Simulation summary

Task: estimate the EAM (force field) result for CoNiCu2 [P4mm].
Answer: shear modulus (Hill average) 64.04 GPa, Young's modulus (Hill average) 166.2 GPa, elastic constant C11 251.8 GPa, elastic constant C12 53.37 GPa, elastic constant C13 111.7 GPa and elastic constant C33 177.6 GPa